crystal, space group, method, result
Ca3GaAlSn2, Imm2, r²SCAN, imaginary part of the interband dielectric function at 0.5 eV 5.1; imaginary part of the interband dielectric function at 0.75 eV 5.8; imaginary part of the interband dielectric function at 1 eV 10; imaginary part of the interband dielectric function at 1.25 eV 12; imaginary part of the interband dielectric function at 1.5 eV 10; imaginary part of the interband dielectric function at 2 eV 19
ZrGeTe3Se, Cmc2_1, HSE06, "calculated smallest direct band-gap energy Eg,dir 0.71 eV; calculated fundamental gap including spin–orbit effects 0.52 eV; calculated minimum direct band gap with spin-orbit coupling 0.62 eV"
MnMoF6, R-3, r²SCAN+U, atomic volume 14.1 Å³/atom
EuIn2As2, P63/mmc, r²SCAN+rVV10, real part ε1 of the complex permittivity for 633 nm light 14; Im(ε) at 633 nm 4.1
Ti6BBi2, P-62m, r²SCAN, imaginary part of the interband dielectric function at 0.5 eV 50; imaginary part of the interband dielectric function at 0.75 eV 50; imaginary part of the interband dielectric function at 1 eV 32; imaginary part of the interband dielectric function at 1.25 eV 36; imaginary part of the interband dielectric function at 1.5 eV 32; imaginary part of the interband dielectric function at 2 eV 16
ZnVP2O7, P-1, r²SCAN+U, bulk modulus B 129 GPa
K2TlPuCl6, P2_1/c, r²SCAN+U, modulus of the Pu atomic spin moment with SO coupling 4.55 μB; spin contribution to the total magnetic moment with SOC 4.85 μB per formula unit
ThRuIn, C2/m, r²SCAN, color coordinate L* 77; a* -1; b* value 4; C*ab 4
LaSc2Cu6, P6/mmm, r²SCAN, smallest copper–copper separation d_min 2.32 Å; first-neighbor distance r(Sc–Cu) 2.93 Å; first-neighbor distance r(La–Cu) 2.99 Å
Fe3NiRh12, P4/mmm, r²SCAN, net spin moment 0.43 μB/atom
Sc2Pt4InAl, P-3m1, r²SCAN, atomic volume 17.9 Å³/atom
Na2AgNdI6, R3, r²SCAN+rVV10, in-plane electron effective mass m*ab 1.3 m_0; me* along c 6.5 m_0
C13H20O6S, P-1, r²SCAN+rVV10, occupation n_3p per S atom 1.7; VBM-referenced center of mass of the occupied S 3p partial DOS -6.50 eV
Hf4Fe3Cu, P4/mmm, r²SCAN, real part ε1 of the complex permittivity for 633 nm light 5.5; Im(ε) at 633 nm 17
MgGa8Al2, P-1, r²SCAN, real part ε1 of the complex permittivity for 633 nm light -53; Im(ε) at 633 nm 25
YIn2IO8, Cmmm, HSE06, calculated band gap 1.80 eV
NdCr2B6, Immm, r²SCAN, mean Bader effective charge QB of Nd 1.54 e; mean Bader effective charge QB of Cr 0.96 e; mean Bader effective charge QB of B -0.58 e
Cs3Sc(AsO4)2, P-3m1, r²SCAN shifted to the HSE06 gap, ordinary refractive index at 589 nm 1.77; index of refraction along c at a wavelength of 589 nm 1.74
Ba4Nb14O23, Cmmm, r²SCAN, "abs. cross section per particle volume (small sphere in water, 400–700 nm) 17 μm²/μm³; abs. cross section per particle volume (small sphere in water, 700–1350 nm) 7.2 μm²/μm³"
YPSe, P21/m, r²SCAN, smallest phosphorus–phosphorus separation d_min 2.36 Å; first-neighbor distance r(Y–Se) 2.85 Å
GdFeCl, P-3m1, r²SCAN+rVV10, magnetic moment on the gadolinium atom 7.20 μB; magnetic moment on the iron atom -1.88 μB
Na2BiSbO4, C2, r²SCAN, energy offset between the first and second valence bands 0.93 eV
MnCrO4, Cmcm, r²SCAN+U, single-crystal elastic constant C11 189 GPa; single-crystal elastic constant C12 46.9 GPa; single-crystal elastic constant C13 54.6 GPa; single-crystal elastic constant C22 92.6 GPa; single-crystal elastic constant C23 22.9 GPa; single-crystal elastic constant C33 90.9 GPa
PbUO2(SeO3)2, Pmc2_1, r²SCAN shifted to the HSE06 gap, zero-frequency electronic refractive index 1.95; electronic part of the relative permittivity (εel) 3.79; refractive index at 589 nm 2.00; static electronic birefringence 0.127; birefringence value (Δn) at λ = 589 nm 0.143; Abbe number Vd 22